{"compound": "HfSSe", "space_group": "#12", "system": "nanosheet, 2 ML", "method": "rVV10", "energy of cleavage [J/m^2]": 0.38}
{"compound": "AlLaZn", "space_group": "#44", "system": "(100) face, 6.9 Å slab", "method": "WC", "remark": "doubtful: it includes the strain energy of another functional's geometry", "E_surf [J/m^2]": 1.32}